{"formula": "HfRh4Ga3", "sg": "P4/mmm", "xc": "r2SCAN meta-GGA", "plasma frequency [eV]": 4.22, "rms Fermi velocity [×10⁵ m/s]": 5.30, "resistivity times mean free path [×10⁻¹⁶ Ω m²]": 15.4, "lowest plasma frequency [eV]": 3.39, "highest plasma frequency [eV]": 5.53, "resistivity times mean free path along best axis [×10⁻¹⁶ Ω m²]": 9.05}
{"formula": "Ti2VSi6", "sg": "C222", "xc": "r2SCAN meta-GGA", "plasma frequency [eV]": 4.18, "rms Fermi velocity [×10⁵ m/s]": 5.45, "resistivity times mean free path [×10⁻¹⁶ Ω m²]": 16.3, "lowest plasma frequency [eV]": 3.81, "highest plasma frequency [eV]": 4.40, "resistivity times mean free path along best axis [×10⁻¹⁶ Ω m²]": 14.2}
{"formula": "Mg", "sg": "P6_3/mmc", "xc": "r2SCAN meta-GGA", "plasma frequency [eV]": 7.36, "rms Fermi velocity [×10⁵ m/s]": 10.6, "resistivity times mean free path [×10⁻¹⁶ Ω m²]": 10.1, "lowest plasma frequency [eV]": 6.98, "highest plasma frequency [eV]": 8.06, "resistivity times mean free path along best axis [×10⁻¹⁶ Ω m²]": 9.02}
{"formula": "Ti2VB2", "sg": "P4/mbm", "xc": "r2SCAN meta-GGA", "plasma frequency [eV]": 2.41, "rms Fermi velocity [×10⁵ m/s]": 2.21, "resistivity times mean free path [×10⁻¹⁶ Ω m²]": 19.9, "lowest plasma frequency [eV]": 1.96, "highest plasma frequency [eV]": 2.61, "resistivity times mean free path along best axis [×10⁻¹⁶ Ω m²]": 16.9}
{"formula": "Y2Pt3P", "sg": "Fmmm", "xc": "r2SCAN meta-GGA", "plasma frequency [eV]": 2.22, "rms Fermi velocity [×10⁵ m/s]": 3.78, "resistivity times mean free path [×10⁻¹⁶ Ω m²]": 40.3, "lowest plasma frequency [eV]": 1.79, "highest plasma frequency [eV]": 2.56, "resistivity times mean free path along best axis [×10⁻¹⁶ Ω m²]": 30.4}
{"formula": "Y4Pd3Cu", "sg": "Pmm2", "xc": "r2SCAN meta-GGA", "plasma frequency [eV]": 4.15, "rms Fermi velocity [×10⁵ m/s]": 4.75, "resistivity times mean free path [×10⁻¹⁶ Ω m²]": 14.7, "lowest plasma frequency [eV]": 3.11, "highest plasma frequency [eV]": 4.97, "resistivity times mean free path along best axis [×10⁻¹⁶ Ω m²]": 10.7}
{"formula": "LaMg2GeSi", "sg": "I4mm", "xc": "r2SCAN meta-GGA", "plasma frequency [eV]": 4.70, "rms Fermi velocity [×10⁵ m/s]": 6.53, "resistivity times mean free path [×10⁻¹⁶ Ω m²]": 15.2, "lowest plasma frequency [eV]": 3.28, "highest plasma frequency [eV]": 6.70, "resistivity times mean free path along best axis [×10⁻¹⁶ Ω m²]": 7.98}
{"formula": "V10Ga6N", "sg": "P-31m", "xc": "r2SCAN meta-GGA", "plasma frequency [eV]": 2.20, "rms Fermi velocity [×10⁵ m/s]": 2.42, "resistivity times mean free path [×10⁻¹⁶ Ω m²]": 26.2, "lowest plasma frequency [eV]": 1.54, "highest plasma frequency [eV]": 3.14, "resistivity times mean free path along best axis [×10⁻¹⁶ Ω m²]": 13.7}